Calculated properties

r2SCAN+rVV10 predicts that a Co atom (in C11H10Co2O5; bonded to 4 C, and to 4 Co of the surface) of the adsorbed product of the step CCTBA → CO* + C11H10Co2O5* (CCTBA dissociates at its Co-C bond) on clean Co(0001) surface (adsorbate coverage of 1.19 per nm²) (remark: the product may have lower forms) has a minimum bond distance r_min(Co–C) of 1.81 angstrom, a longest Co–C bond of 1.92 angstrom, a shortest bond length Co-Co (to the surface) of 2.33 Å, a longest bond length Co-Co (to the surface) of 2.79 Å and a vertical position with respect to the top non-H surface atom prior to adsorption of 1.9 angstrom.
r2SCAN+rVV10//rev-vdW-DF2 predicts that MeCpH adsorbed on Si-terminated ZrSi2(021) (axes c < a < b) (MeCpH: 1-methylcyclopentadiene) (remark: the same calculation in rev-vdW-DF2 missed its lab check on binding energies) has an adsorption Gibbs free energy ΔG_ads(T, p) at T = 200 °C and p = 10 Pa, harmonic approximation of -0.27 eV, an adsorption Gibbs free energy ΔG_ads(T, p) at T = 300 °C and p = 10 Pa, harmonic approximation of 0.02 eV and an adsorption Gibbs free energy ΔG_ads(T, p) at T = 400 °C and p = 10 Pa, harmonic approximation of 0.32 eV.
GGA-PBEsol predicts that Sn on As's site in zinc-blende InAs (F-43m) (charge +1, 2 unpaired electrons) (remark: rough, as its electronic state depends on the k-points) has a Sn–In interatomic distance (3 closest In neighbours) of 2.76 angstrom and a Sn–In distance (4th nearest In atom) of 2.79 angstrom.
r2SCAN+rVV10 gives a neutral As atom on N's site in clean InN(0001) 2x2, In adatom model (lateral cell area of 1.30 nm²) (remark: this method missed its lab check; includes a rearrangement of the surface) a segregation energy from the sixth to the fourth atomic layer, negative if favourable of -0.26 eV.
r2SCAN+rVV10 predicts that a C atom (in C5H7O2, which has no bond to the surface; bonded to 3 H and C; one of 2 alike) of reacted acetylacetone (enol) (split into C5H7O2 (with no bond to the surface) and H (on N)) on β-Si₃N₄(101̄0) surface with 4.5 NH₂ and 4.5 NH groups per nm² (adsorbate coverage of 0.76 per nm²) (remark: other products may be lower) has a r(C-H) of 1.09 angstrom, a bond length d(C-C) of 1.52 angstrom and a vertical position with respect to the top non-H surface atom prior to adsorption of 1.6 angstrom.
transition-state theory on PBEsol gives a single W adatom at a close-packed step of V(110) (remark: the same calculation in r2SCAN+rVV10 missed its lab check on barriers; the adatom is metastable, as it's lower once it enters or rearranges the surface; the prefactor is assumed, and may be tenfold off; only a scale, as the barrier is under 3 kT) a per-path rate constant for interlayer exchange down the step at 250 °C of 1.1e+11 s⁻¹ and a per-path rate constant for interlayer exchange down the step at 400 °C of 2e+11 s⁻¹.
r2SCAN+rVV10 on rescaled rev-vdW-DF2 geometries gives Sc in place of one Si atom 4.6 Å below the Si-terminated NiSi2(111) surface (remark: the same calculation in rev-vdW-DF2 missed its lab check on pure metals) an E_sub (Sc replacing Si, solid Sc and Si as references) of -0.41 eV.
harmonic transition-state theory on RPBE//rev-vdW-DF2 gives the reaction Ti(N(CH3)2)3(Cp)* → Ti(CH3NCH2)(N(CH3)2)2(Cp)* + H* on Si-terminated C54-TiSi2(111) precovered with 13.2 H per nm² (lateral cell area: 1.82 nm²) (remark: the surface itself rearranges; the layer rearranges into a lower form than its reference; the layer has a lower arrangement that the search missed; counts from the reactant's rearranged layer; the top may be too high, as its layer is in a higher form than the reactant's; the search may have missed a lower arrangement of the layer; may include a further rebuilding of the surface; no saddle, and the path may rise further; may be too fast, as any rise to the separated fragments isn't counted; the reactant is unbound in this method, so this means little) a log10(k1/s⁻¹), forward step, T = 200 °C of -3.2, a log10(k1/s⁻¹), forward step, T = 300 °C of -0.6 and a log10(k1/s⁻¹), forward step, T = 400 °C of 1.2.